{"formula": "HfSi (hafnium monosilicide)", "sg": "Cmcm", "case": "(101) face", "xc": "DFT-r2SCAN", "surface formation energy [J/m²]": 1.62}
{"formula": "LiScF4 (lithium scandium tetrafluoride)", "sg": "I41/a", "xc": "DFT-HSE06", "calculated direct gap Eg^dir [eV]": 8.89}
{"formula": "Sc-Ni-Cu compound ScNiCu", "sg": "Pnma", "xc": "DFT-r2SCAN", "G [GPa]": 36, "elastic modulus (E) [GPa]": 98}
{"formula": "AlB2-type VB2", "sg": "P6/mmm", "xc": "linear response in r2SCAN", "electron-phonon coupling constant": 0.32}